First-principles data

Formula, Case, Functional, "Core-level Ir 4f7/2 binding energy (from the Fermi level, calibrated to one measured line) [eV]", Core-level Ir 4f7/2 binding-energy shift (relative to the substrate's own line) [eV]
Ir(111) slab with a p(2×2) array of O adatoms in threefold fcc positions (¼ monolayer), "surface Ir atom (bonded to 9 Ir, and to O of the adsorbate; 1.2 Å below the adsorbate-free surface's top heavy atom) beside intact adsorbed iPrOH, coverage = 0.98/nm2", RPBE ΔSCF on r²SCAN+rVV10 geometries, 60.48, -0.33